Simulation summary

PET-MAD-S 1.6 (machine-learned potential) run on Ti₄ZrV₃Ge₄ in I-42m, no. 121 finished: formation energy from the elements = -0.6 eV per atom
HSE06 hybrid DFT run on PbCd₄Te₂Se₃ in Cm, no. 8 finished: formation energy from the elements = -0.6 eV per atom
r2SCAN meta-GGA run on Ga4BAs3Sb2 in R3m finished: formation energy from the elements = -0.1 eV per atom
MS-PBEl run on PdAu₇ in Fm-3m, no. 225 finished: formation energy from the elements = 0.0 eV per atom
GGA-PBEsol run on LuSH in P6₃/mmc, no. 194 finished: formation energy from the elements = -1.6 eV per atom
GGA-PBEsol run on AuCoO₂ in P6₃/mmc, no. 194 finished: formation energy from the elements = -0.8 eV per atom
r2SCAN meta-GGA run on CaRhAl₅ in P4/mmm, no. 123 finished: formation energy from the elements = -0.5 eV per atom
DFT-LDA run on Na₂Li₂Cd₂Se₃S in C2, no. 5 (remark: doubtful: it includes the strain energy of another functional's geometry) finished: formation energy from the elements = -0.9 eV per atom
LAK run on Al2Si2S3O3 in P1 finished: formation energy from the elements = -1.8 eV per atom
PET-OMat-S (machine-learned potential) run on CoAlGe in P4/nmm, no. 129 finished: formation energy from the elements = -0.3 eV per atom
HSE06 hybrid DFT run on Pb₂CoZnO₂Se₂ in P3m1, no. 156 (remark: not the ground state) finished: formation energy from the elements = -0.9 eV per atom
r²SCAN+D3(BJ) run on Hf₂S₄Br₃Cl in P1, no. 1 finished: formation energy from the elements = -1.5 eV per atom
DFT-LDA run on Sc₃Au₂Zn in P4/mmm, no. 123 finished: formation energy from the elements = -0.7 eV per atom
PET-OMat-S (machine-learned potential) run on NbMo2 in P4/mmm finished: formation energy from the elements = -0.1 eV per atom
SevenNet-l3i5 (machine-learned potential) run on Li₄TiS₄ in I-42m, no. 121 finished: formation energy from the elements = -1.3 eV per atom
GGA-PBEsol run on Ag2Sn in C2/c finished: formation energy from the elements = 0.0 eV per atom
RPA@PBEsol run on VFe₂Ga in Fm-3m, no. 225 (remark: doubtful: it includes the strain energy of another functional's geometry) finished: formation energy from the elements = -0.3 eV per atom
HSE06 hybrid DFT run on Ir₃Au in R-3m, no. 166 (remark: doubtful: it includes the strain energy of another functional's geometry) finished: formation energy from the elements = 0.2 eV per atom
GGA-PBEsol run on RbAlO2 in I-42d finished: formation energy from the elements = -2.6 eV per atom
HSE06 hybrid DFT run on RbAgSe in P4/nmm, no. 129 finished: formation energy from the elements = -0.8 eV per atom
r2SCAN meta-GGA run on Ta₂TiC₃ in I4/mmm, no. 139 finished: formation energy from the elements = -0.9 eV per atom
r2SCAN meta-GGA run on CsRbAl₂S₄ in C2, no. 5 finished: formation energy from the elements = -1.6 eV per atom
GGA-PBEsol run on K₂MgZnF₆ in Fm-3m, no. 225 finished: formation energy from the elements = -2.9 eV per atom
r2SCAN meta-GGA run on HfPtS₃Se in Cm, no. 8 (remark: doubtful: it includes the strain energy of another functional's geometry) finished: formation energy from the elements = -1.0 eV per atom